First-principles data

When B2FeNi(010) surface (P2_1/m, No. 11) (9.0 Å thick film) is calculated with DFT (PBEsol), the work function Φ is 5.30 eV.
When NiAs-type nickel monotelluride(10-10) surface (10.3 Å thick film) is calculated with DFT (PBEsol), the work function Φ is 4.69 eV.